Calculations on Li3Ni11As7 (space group Pm, no. 6) with PBE yield a formation energy of -0.40 eV/atom. Calculations on Na2Mn2AsSb (space group P4mm, no. 99) with PBEsol (remark: not the ground state) yield a total magnetic moment per atom of 0.73 μ_B/atom.